vdW-DF predicts that ScAu5 (P4/mmm, no. 123) (lattice fixed to that of YAu5) has a density of electronic states g(E) within roughly 0.2 eV on either side of the Fermi level of 0.425 states/eV per atom.